Q: What does B3LYP-D4/C-PCM give for the aqueous cleavage of the B-O bond of BF2-OSi(OH)3 (a cluster model of borosilicate glass) by HF with H3O⁺ (3 further explicit waters, etchant at 1 mol/L, its parts already together, associative path) (remark: this method missed its lab check; rough, as its top isn't a saddle)?
A: The ΔG at 25 °C from the lower to the upper of the two points defining the ωB97M-V barrier is 76.9 kJ/mol.

Task: estimate the RPBE//rev-vdW-DF2 result for RuCp2 adsorbed on Ru(0001) precovered with 7.5 NH per nm² (slab area 1.59 × 10⁻¹⁴ cm² per cell) (remark: the same calculation in rev-vdW-DF2 missed its lab check on clean surfaces).
Answer: binding energy to the surface (negative if bound) 0.29 eV

Task: estimate the r2SCAN+rVV10 result for La,Sc-codoped polar orthorhombic (Pca2_1) HfO2 with La on 3.12% and Sc on 3.12% of the cation sites and compensating vacancies on 1.56% of the O sites (zero stress, one Hf30LaScO63 special quasirandom structure (SQS)).
Answer: mass density ρ 10.186 g/cm³ and effective polar optical phonon frequency 304 1/cm

Task: estimate the rev-vdW-DF2 result for TaF3* on Al-terminated Al3Ta(110) (remark: this method missed its lab check).
Answer: binding energy to the surface (negative if bound) -3.35 eV and energy of formation from Ta(s), HF(g) and H2(g) -4.01 eV

Q: What does DFT (LDA) give for monoclinic (P21/c) Hf0.5Zr0.5O2 with Ni on 9.38% of the cation sites and compensating vacancies on 4.69% of the O sites (stress-free, one quasi-random Zr15Hf14Ni3O61 cell) (remark: not checked against measurements)?
A: The shortest edge length of the pseudo-cubic unit cell is 5.076 angstrom, the intermediate pseudocubic lattice constant is 5.115 angstrom and the longest edge of the pseudocubic cell is 5.243 angstrom.

Q: What does DFT-HSE06 give for an interstitial H atom near the interface of a Si3N4 layer on Si(001) (8.5 Å into the Si from interface 1, bonded to 2 Si at charge +1, bonded to 1 Si at charge -1) (remark: one site in one model; shallow levels aren't counted)?
A: The stable charge state q for EF = EV (Si) is 1 e and the equilibrium charge state at EF = EC in Si is -1 e.

Q: What does r2SCAN on HSE06 geometries give for Sb on N's site in beta-Si3N4 in P63/m (charge +1, spin 1/2, on the N site with 3 Si at a mean 1.74 Å, about Cs symmetry, nucleus: Si with 4 N at 1.70 to 1.84 Å, 4.99 Å from the atom with the most spin) (remark: this charge is never the stable one; the isotropic part lacks core polarization)?
A: The ²⁹Si isotropic hf coupling (Axx + Ayy + Azz)/3 is -13.5 MHz and the ²⁹Si anisotropic HFCC A_aniso (A∥ = A_iso + 2A_aniso) is -1.01 MHz.

Q: What does r2SCAN-D4/SMD//B3LYP-D4 give for aqueous Si–N bond cleavage in Si(NH2)2F-NHSiH3 (Si3N4 cluster model) by H2O with the assistance of H2SO4 (reactants plus 3 explicit H2O, preformed etchant complex conc. 1 M, associative mechanism) (remark: this method missed its lab check)?
A: The ΔGRC relative to isolated reactants (T = 25 °C) is -4.9 kJ/mol, the ΔG of the first intermediate (adduct) vs. separated reactants at 25 °C is -42.5 kJ/mol, the relative Gibbs energy of TS2 (2 H transfers, 25 °C, separated reactants = 0) is -33.3 kJ/mol, the relative free energy at 25 °C of the adduct formed as the second intermediate, with the sum of the isolated reactants set to zero is -61.4 kJ/mol, the ΔG‡ for Si-O bond formation via TS3 measured from the separated reactants at 25 °C is -51.6 kJ/mol and the G_rel of the 3rd intermediate (adduct, T = 25 °C, zero at isolated reactants) is -70.6 kJ/mol.

Task: estimate the r2SCAN+rVV10//rev-vdW-DF2 result for Hf(NH3)Br3 on Hf/N-terminated HfN(100) (remark: the same calculation in rev-vdW-DF2 missed its lab check; the program warned about an electronic state).
Answer: formation energy relative to Hf(s), HBr(g), NH3(g) and H2(g) -8.79 eV

Q: What does rev-vdW-DF2 give for W(OH)F4_ads on tungsten (110)?
A: The shortest bond from adsorbate W to surface W is 2.69 angstrom, the minimum adsorbate–surface F–W distance is 2.18 angstrom, the minimum adsorbate–surface O–W distance is 2.12 angstrom, the length of the longest W-F bond within the adsorbed species is 2.03 angstrom, the d(W–O) in the adsorbate is 1.98 angstrom and the d(O–H) in the adsorbate is 0.97 angstrom.

Task: estimate the HSE06 ΔSCF on r2SCAN+rVV10 geometries result for an In atom (in C6H15InN; bonded to 2 C and N, and to O of the surface) of reacted (3-dimethylaminopropyl)dimethylindium (split into C6H15InN (on O) and CH3 (on In)) on clean amorphous InGaZnO4 surface (0.86 nm⁻² coverage) (remark: its lab check passed, but had no case like this; one small patch, and a learned potential made the glass; other products may be lower).
Answer: binding energy offset of the indium 3d5/2 photoemission peak from the substrate's own peak -0.06 eV

Task: estimate the DFT-HSE06 result for Be-doped wurtzite ZnO with Be on 41.7% of cation sites (zero stress, one Zn28Be20O48 special quasirandom structure (SQS)) (remark: not checked against measurements).
Answer: electromechanical coupling coefficient k_t² 1.4 %

Q: What does LAK on r2SCAN geometries give for an In atom (neighbours O at 2.07, 2.12, 2.23 and 2.31 Å; H at 1.83 Å; nearest metal Zn at 3.17 Å; 1.83 Å from the defect) at an O vacancy holding one H (charge +1; as H on metal; the missing O was bonded to 3 In; nearest metals In at 2.1 Å, In at 2.1 Å, In at 2.6 Å, In at 3.3 Å and Zn at 3.5 Å) in amorphous In-Ga-Zn oxide (In:Ga:Zn = 2:1:2) (remark: such values missed their lab check, which had only other elements; a learned potential made the glass)?
A: The C_Q (e²qQ/h) of ¹¹⁵In is 221 MHz and the η (EFG) is 0.77.

Q: What does PBEsol on r2SCAN+rVV10 geometries give for the 180° domain boundary on (10-10) in wurtzite Zn0.833Mg0.167O (zigzag IDB*, single disorder realization, 216 sites) (remark: not checked against measurements)?
A: The domain wall formation energy (DWE) is 159 mJ/m² and the average domain wall migration barrier per unit area for a one-step advance of a flat wall is 224 mJ/m².

Task: estimate the rev-vdW-DF2//r2SCAN+rVV10 result for the reaction Ga(CH3)3(g) → Ga(CH3)2* + CH3* (dissociative adsorption) at the two atoms of one dimer (bare As and bare As) on bare GaAs (001) slab with a c(4×4)β surface reconstruction (for the centre dimer of a block in a cell of 1.28 nm²) (remark: not checked against measurements).
Answer: pre-reaction adsorption energy, negative when bound -0.50 eV and E_rxn (product vs. separated reactants) -0.85 eV

Q: What does scalar-relativistic PBE0 give for an isolated pair of neutral Mn and La atoms (lowest electronic state found, classical scattering by the repulsive part of the potential, by centre-of-mass energy) (remark: not checked against measurements)?
A: The σMT(E = 100 eV) is 4.05 Å², the σMT(E = 300 eV) is 2.65 Å², the σMT(E = 1000 eV) is 1.49 Å² and the σMT(E = 3000 eV) is 0.792 Å².

Task: estimate the PBE0-D3(BJ)//ωB97X-D3(BJ) result for the complex of RhHCl2 with BH2Cl formed when RhCl3 and BH3 exchange ligands in the gas phase (S = 0) (remark: not checked against measurements; a ground state's spin is unsure).
Answer: enthalpy minus the summed enthalpies of the isolated reactants, all at 298 K -255.1 kJ/mol

Q: What does harmonic transition-state theory on optB88-vdW//rev-vdW-DF2 give for the reaction Al(CH3)2* → Al(CH3)* + CH3* on Al/Ni-terminated NiAl(110) precovered with 6.4 CH per nm² (slab area 0.94 × 10⁻¹⁴ cm² per cell) (remark: the same calculation in rev-vdW-DF2 missed its lab check on clean surfaces' barriers; the layer has a lower arrangement that the search missed)?
A: The decadic logarithm of the forward rate coefficient in s⁻¹ at 200 °C is 7.2, the decadic logarithm of the forward rate coefficient in s⁻¹ at 300 °C is 8.1 and the decadic logarithm of the forward rate coefficient in s⁻¹ at 400 °C is 8.7.

Q: What does scalar-relativistic PBE0 give for an isolated system of two neutral copper atoms (lowest electronic state found, relative to the separated-atom limit) (remark: not checked against measurements)?
A: The pair potential V(r) at r = 0.25 Å is 8791.1 eV, the pair potential V(r) at r = 0.3 Å is 5703.5 eV, the pair potential V(r) at r = 0.35 Å is 3905.0 eV, the pair potential V(r) at r = 0.4 Å is 2624.8 eV, the pair potential V(r) at r = 0.45 Å is 1799.4 eV and the pair potential V(r) at r = 0.5 Å is 1268.8 eV.

Q: What does HSE06 on r2SCAN+rVV10 geometries give for polar o-HfO2 with 6.25% of the cations replaced by Y and 1.56% of the O sites left vacant as compensation (film orientation (111), -1% biaxial strain, Hf30Y2O63 simulation cell, one quasi-random structure) (remark: not checked against measurements)?
A: The calculated VBM–CBM gap (counting any defect levels) is 4.91 eV.

Task: estimate the CCSD(T)//PBE0-D3(BJ) result for the gas-phase reaction BEt3 + H2S → BEt2(SH) + C2H6 (remark: not checked against measurements).
Answer: ΔH_rxn at 298 K -85.1 kJ/mol

Task: estimate the HSE06 (partly with r2SCAN force constants) + T-matrix and Boltzmann transport result for the point defect P_Sb in zinc-blende GaSb (charge state 0, 1×10²⁰ defects per cm³) (remark: the same calculation in r2SCAN missed its lab check).
Answer: average defect scattering rate of 0.5 THz phonons from the force-constant difference alone 0.0050 ns⁻¹, average defect scattering rate of 1 THz phonons from the force-constant difference alone 0.14 ns⁻¹, average defect scattering rate of 1.5 THz phonons from the force-constant difference alone 3.2 ns⁻¹, average defect scattering rate of 2 THz phonons from the force-constant difference alone 24 ns⁻¹ and average defect scattering rate of 3 THz phonons from the force-constant difference alone 14 ns⁻¹

Q: What does rev-vdW-DF2 give for the reaction Ru(Me-amd)(CO)2* → Ru(CO)2* + Me-amd* on Ru/Si-terminated CsCl-type RuSi(110) (Me-amd: N,N'-dimethylacetamidinate) (remark: the saddle has no imaginary mode on a rigid slab; the surface itself rearranges)?
A: The dTS(Ru-N), breaking bond is 2.66 angstrom, the net charge on the adsorbate at the saddle point (Bader partitioning) is -1.25 e and the ZPE correction to the forward barrier is -0.01 eV.

Task: estimate the B2GP-PLYP-D3(BJ)//ωB97X-D3(BJ) result for the gas-phase dissociation Ru(allyl)2(CO)2 → Ru(allyl)2(CO) + CO (remark: not checked against measurements).
Answer: bond dissociation energy at 0 K 1.74 eV

Q: What does r2SCAN+rVV10//rev-vdW-DF2 give for the loss of one H atom from adsorbed CH3CH(CH3)OH to the Ir(111) surface, leaving CH3CH(CH3)O* and H*, at a fluorine precoverage of 11.6 atoms per nm² (slab area 1.03 × 10⁻¹⁴ cm² per cell) (remark: the same calculation in rev-vdW-DF2 missed its lab check on clean surfaces' barriers)?
A: The forward activation barrier from the adsorbed reactant is 1.52 eV and the ΔETS relative to the clean surface (gas-phase reference for both) is -0.86 eV.

Task: estimate the scalar-relativistic r2SCAN result for a free pair of neutral argon and copper atoms (lowest electronic state found, relative to the separated-atom limit) (remark: not checked against measurements).
Answer: pair potential V(r) at r = 0.5 Å 1004.7 eV, pair potential V(r) at r = 0.6 Å 543.7 eV, pair potential V(r) at r = 0.7 Å 299.7 eV, pair potential V(r) at r = 0.8 Å 175.2 eV, pair potential V(r) at r = 0.9 Å 108.2 eV and pair potential V(r) at r = 1 Å 69.27 eV

Task: estimate the CCSD(T) with measured sublimation enthalpies result for the reaction MoO2(acac)2(g) + 11 H2O2(g) → Mo(s) + 10 CO(g) + 18 H2O(g) (acac: acetylacetonate).
Answer: reaction enthalpy at 298 K -29.06 eV

Task: estimate the PBE0-D3(BJ) result for the gas-phase reaction Rh(acac)(C2H4)2 → Rh(C2H4)2 + acac (acac: acetylacetonato).
Answer: Rh-O internuclear distance to the outgoing ligand in the undissociated reactant 2.037 angstrom, total Wiberg-Mayer bond order to the leaving ligand 0.69, net charge on the dissociating ligand in the undissociated reactant from Bader analysis -0.61 e and ΔE_elec for dissociation into unrelaxed fragments 485 kJ/mol

Q: What does r2SCAN-D4//PBE0-D3(BJ) give for the gas-phase reaction Ta(nPr)Cl4 → TaCl4 + nPr?
A: The BDE at 298 K is 203.7 kJ/mol.

Task: estimate the optB88-vdW//rev-vdW-DF2 result for the fragmentation of adsorbed CoH(PF3) into CoH and PF3 adspecies on Si-terminated CoSi2(111) (remark: this method puts whole depositions too far uphill).
Answer: ΔEr (each adsorbed species calculated separately) 0.53 eV

Q: What does scalar-relativistic r2SCAN give for an isolated pair of neutral B and Lu atoms (lowest electronic state found, positive if the Lu end is positive)?
A: The net electric dipole at a pair distance of 1 Å is 4.40 D, the net electric dipole at a pair distance of 1.1 Å is 4.90 D, the net electric dipole at a pair distance of 1.2 Å is 5.24 D, the net electric dipole at a pair distance of 1.3 Å is 5.47 D, the net electric dipole at a pair distance of 1.4 Å is 5.71 D and the net electric dipole at a pair distance of 1.5 Å is 6.01 D.

Task: estimate the ωB97X-D3(BJ) result for gaseous MoI2⁺ (quartet, cation of: molybdenum diiodide).
Answer: ω_harm (mode 1 of 3, numbered by increasing wavenumber) 42 1/cm, ω_harm (mode 2 of 3, numbered by increasing wavenumber) 256 1/cm and ω_harm (mode 3 of 3, numbered by increasing wavenumber) 327 1/cm